Computed values

K₂AlF₆, (10-10)-oriented film, thickness t ≈ 10 Å (ordered-cell indices); WC (remark: doubtful); electron work function: 7.35 eV
Mg₃Y₃Ir₂Au (P-62m); GGA-PBEsol; mean atomic volume: 20.6 Å³/atom
Ca3Cu2Zn2P4 (P-3m1), Ge substituting for P (3-fold site), 1 in 12; r²SCAN; substitutional energy: 1.49 eV
Sc₂HfIr₃ (P4/mmm); HSE (remark: doubtful: it includes the strain energy of another functional's geometry); E_form: -1.20 eV atom⁻¹